vdW-DF-cx run on orthorhombic ordered Sn₀.₂₅Ge₀.₁₂₅Si₀.₆₂₅ [Cmm2], neutral germanium on the tin site, 32-atom supercell, referenced to the pure elements (remark: doubtful: it includes the strain energy of another functional's geometry) finished: formation energy = -0.3 eV
PET-OMat-S (machine-learned potential) run on tetragonal LaIrSi₃ [I4mm], platinum on the iridium site, substituted fraction x = 1/5 finished: substitution energy = -0.1 eV
DFT-PBEsol run on BaSrRh4Ge4 [C2/m], neutral Rh interstitial, 30-atom cell finished: largest shift of a host atom = 0.501 Å
PET-MAD-S 1.6 (machine-learned potential) run on orthorhombic FeNiB₂ [Pmn2₁] finished: volume = 8 Å³/atom
HSE06@PBE run on AlN, neutral nitrogen vacancy in a sheet, supercell of 32 atoms finished: ionization potential = 3.1 eV
DFT (r2SCAN) run on tetragonal BaPtSi₃(100) surface [I4mm], 4.4 Å thick film (remark: doubtful) finished: density of states within about 0.2 eV of the Fermi level = 0.508 states/eV per atom
PBE+D3(BJ) run on monoclinic ordered In₀.₂Al₀.₈P₀.₆As₀.₄(010) surface [Cm], 4.0 Å thick film finished: electron affinity = 3.7 eV
r²SCAN+rVV10 run on Sn2GeSi9 [P31m] finished: computed widest gap near the Fermi level = 0.318 eV, computed gap between filled and empty levels = 0.318 eV
DFT-PBE run on tetragonal SrCo₂As₂(101) surface [I4/mmm], 11.3 Å thick film finished: density of states within about 0.2 eV of the Fermi level = 0.740 states/eV per atom, largest spin moment on one atom = 0.004 μB
DFT (LDA) run on rhombohedral GeBi₂S₂Te₂ [R3m] (remark: doubtful: it includes the strain energy of another functional's geometry) finished: formation energy = -0.3 eV/atom
DFT-PBE run on BaSrZr2O6 [P4/mmm] finished: volume = 15 Å³/atom
PBE+D3(BJ) run on orthorhombic Cd₂HgSSe₂(100) surface [Imm2], 6.4 Å thick film (remark: doubtful: it includes the strain energy of another functional's geometry) finished: surface energy = 0.5 J/m2